Simulation summary

## crystalline silicon (Fd-3m) with 2.3×10²⁰ cm⁻³ of tin impurities occupying 0.463% of the lattice sites, non-SOC calculation, ordered array of neutral impurities, host at its undoped r2SCAN lattice constants
r2SCAN results
remark: not checked against measurements
dopant scattering strength for electrons 0.00 eV from the band edge at scattering vector 0.39 Å⁻¹, as rms matrix element times cell volume: 7 eV Å³